First-principles data

Task: estimate the HSE06 result for substitutional fluorine on the oxygen site (F_O) in a-O0.6Ga0.4 (site-averaged, E_F at the VBM, chemical potentials referenced to molecular F2 and O2) (remark: this method failed its lab check; a learned potential made the glass).
Answer: formation energy in charge state +1 -3.33 eV and formation energy in charge state -1 4.81 eV